Computed values

[OFR2] SnCdTeSe (space group P4/mmm, tetragonal), pressurized to 2 GPa: mean atomic volume = 25.9 Å3/atom
[CHGNet 0.3.0+D3(BJ) (machine-learned potential)] Ag2ZrWO6 (space group R3, rhombohedral) (remark: without LO-TO splitting): highest phonon wavenumber at q = 0 (without LO–TO splitting) = 689 cm^-1
[HSE06] Co2TaSi2 (space group I4/mmm, tetragonal), +2.4% biaxial strain parallel to (100): DOS near EF (about ±0.2 eV) = 0.318 states/eV per atom
[r2SCAN] Pb3MoO6 (space group C2/m), -3% biaxial strain in the (001) plane: energy at which optical absorption first reaches 10 per micrometre = 2.354 eV, reflectance (589 nm) = 29.78 %, RI at 589 nm = 3.394, imaginary refractive index (589 nm) = 0.161, RI at 193 nm = 1.893, imaginary refractive index (193 nm) = 1.266
[HSE06] NbCu2Al (space group P4/mmm, tetragonal) (remark: doubtful): DOS near EF (about ±0.2 eV) = 0.365 states/eV per atom, mean Fermi velocity ⟨vF⟩ = 8.139 10⁵ m/s
[MACE-MPA-0 (machine-learned potential)] magnesium metaphosphate (space group P-31m, trigonal): bulk modulus K = 164 GPa
[r2SCAN] Cs2InF5 (space group P4/mmm, tetragonal) (remark: doubtful): hole conductivity effective mass (directional harmonic mean) = 5.627 m0
[LDA] YTaN2O (space group P4mm, tetragonal) (remark: doubtful: it relaxed to a cell whose proportions differ from the given one's by over 8%): electron effective mass = 0.21 m0